First-principles data

Compound & Space group & System & Theory & Remark & Result \\
\hline
Al₃NiPtCo & C2/m & Ir dopant on a Pt site, 1/4 substitution & PET-OMat-S (machine-learned potential) & - & substitutional energy 0.08 eV \\
Mo₂WNbS₈ & Pmm2 & neutral antisite Nb on the Mo sublattice (site 1 of 2), 24-atom supercell & PBE+D3(BJ) & doubtful & density of states within about 0.4 eV of the Fermi energy 0.361 states/eV per atom \\
Zn₄Se₂TeS & I-42m & (100) face, 11.4-Å-thick slab & HSE06@PBE & - & theoretical minimum vertical band gap 1.507 eV \\
NiCoSi₄ & C2/m & (001) face, 12.8-Å-thick slab & WC & doubtful: it includes the strain energy of another functional's geometry & specific surface energy 2.07 J/m2 \\